Computed values

amorphous InGaZnO4, Ga atom (bonded to 6 O; 3.73 Å from the defect) at an O vacancy holding one H (charge +1; as H on metal; the missing O was bonded to 1 In, 1 Ga and 1 Zn; nearest metals Ga at 1.7 Å, Zn at 2.1 Å, In at 2.3 Å, Zn at 2.8 Å and Zn at 3.0 Å)
functional: r²SCAN
remark: such values missed their lab check; a learned potential made the glass
⁷¹Ga quadrupole coupling C_Q (eQV_zz/h): 9.3 MHz
asymmetry ηQ of the quadrupole coupling tensor: 0.07

amorphous In-Ga oxide (In:Ga = 1:1), Ga atom (bonded to 4 O; 2.86 Å from the defect) at an O vacancy holding one H (charge -1; as H on metal; the missing O was bonded to 2 In and 1 Ga; nearest metals Ga at 1.7 Å, In at 2.3 Å, In at 2.4 Å, Ga at 3.1 Å and In at 3.2 Å)
functional: HSE06 on r2SCAN geometries
remark: such values missed their lab check; a learned potential made the glass; metals trap two of the electrons, and in HSE06 such forms are almost never as stable as charge +1
⁷¹Ga quadrupole coupling C_Q (eQV_zz/h): 21.4 MHz

amorphous multicomponent oxide with In, Ga and Zn cations in a mole ratio of 1:4:1, Ga atom (bonded to 5 O; 2.83 Å from the defect) at an O vacancy holding one H (charge +1; as H on metal; the missing O was bonded to 3 Ga; nearest metals Ga at 1.8 Å, Ga at 2.3 Å, Ga at 2.8 Å, Ga at 3.0 Å and Ga at 3.1 Å)
functional: LAK on r2SCAN geometries
remark: such values missed their lab check; a learned potential made the glass
⁷¹Ga quadrupole coupling C_Q (eQV_zz/h): -15.3 MHz

amorphous multicomponent oxide with In, Ga and Zn cations in a mole ratio of 1:3:2, Ga atom (bonded to 4 O at 1.82 to 1.86 Å) (the highest in coupling of 3 such), undefected host, quenched structure no. 7
functional: r²SCAN
remark: such values missed their lab check; a learned potential made the glass
⁷¹Ga quadrupole coupling C_Q (eQV_zz/h): 11.2 MHz
asymmetry ηQ of the quadrupole coupling tensor: 0.51

amorphous multicomponent oxide with In, Ga and Zn cations in a mole ratio of 1:1:2, Ga atom (bonded to 4 O at 1.82 to 1.86 Å), undefected host, quenched structure no. 1
functional: r2SCAN with semicore states
remark: such values missed their lab check; a learned potential made the glass
⁷¹Ga quadrupole coupling C_Q (eQV_zz/h): 12.4 MHz

amorphous Ga2O3, Ga atom (bonded to 5 O; 2.77 Å from the defect) at interstitial H (charge +1; as a hydroxyl; nearest metals Ga at 2.3 Å, Ga at 2.4 Å, Ga at 2.4 Å, Ga at 2.8 Å and Ga at 3.0 Å)
functional: HSE06 on r2SCAN geometries
remark: such values missed their lab check; a learned potential made the glass
⁷¹Ga quadrupole coupling C_Q (eQV_zz/h): -13.1 MHz

amorphous In-Ga-O with In:Ga = 3:1, Ga atom (bonded to 4 O; 3.62 Å from the defect) at interstitial H (charge -1; as a hydroxyl; nearest metals In at 2.4 Å, In at 2.5 Å, In at 2.6 Å, Ga at 2.9 Å and In at 2.9 Å)
functional: LAK on r2SCAN geometries
remark: such values missed their lab check; a learned potential made the glass; it may ionize in a larger cell; metals trap two of the electrons, and in HSE06 such forms are almost never as stable as charge +1
⁷¹Ga quadrupole coupling C_Q (eQV_zz/h): 23.0 MHz

amorphous multicomponent oxide with In, Ga and Zn cations in a mole ratio of 3:1:2, Ga atom (bonded to 4 O at 1.82 to 1.88 Å), undefected host, quenched structure no. 7
functional: r2SCAN with semicore states
remark: such values missed their lab check; a learned potential made the glass; the sign means little, as η is near 1
⁷¹Ga quadrupole coupling C_Q (eQV_zz/h): -13.9 MHz

amorphous multicomponent oxide with In, Ga and Zn cations in a mole ratio of 5:1:3, Ga atom (bonded to 4 O; 2.92 Å from the defect) at an O vacancy holding two H (charge +2; as one H on metal and a hydroxyl; the missing O was bonded to 3 In and 1 Ga; nearest metals Ga at 1.8 Å, In at 2.3 Å, In at 2.3 Å, In at 2.3 Å and In at 3.5 Å)
functional: LAK on r2SCAN geometries
remark: such values missed their lab check; a learned potential made the glass
⁷¹Ga quadrupole coupling C_Q (eQV_zz/h): 7.7 MHz

amorphous multicomponent oxide with In, Ga and Zn cations in a mole ratio of 2:2:1, Ga atom (bonded to 4 O at 1.83 to 1.91 Å), undefected host, quenched structure no. 3
functional: LAK on r2SCAN geometries
remark: such values missed their lab check; a learned potential made the glass
⁷¹Ga quadrupole coupling C_Q (eQV_zz/h): -14.7 MHz

amorphous multicomponent oxide with In, Ga and Zn cations in a mole ratio of 1:1:4, Ga atom (with a share of the trapped electrons; neighbours O at 1.89, 1.97 and 2.01 Å; nearest metal Zn at 2.45 Å; 1.55 Å from the defect) at an O vacancy (charge 0; the missing O was bonded to 1 Ga and 3 Zn; nearest metals Zn at 1.5 Å, Ga at 1.6 Å, Zn at 2.2 Å, Zn at 2.6 Å and Zn at 2.8 Å)
functional: r²SCAN
remark: such values missed their lab check; a learned potential made the glass; includes a lasting rearrangement of the glass
⁷¹Ga quadrupole coupling C_Q (eQV_zz/h): -33.2 MHz
asymmetry ηQ of the quadrupole coupling tensor: 0.50

amorphous Ga-Zn-O with Ga:Zn = 5:1, Ga atom (bonded to 5 O at 1.86 to 1.97 Å), undefected host, quenched structure no. 2
functional: HSE06 on r2SCAN geometries
remark: such values missed their lab check; a learned potential made the glass
⁷¹Ga quadrupole coupling C_Q (eQV_zz/h): -11.8 MHz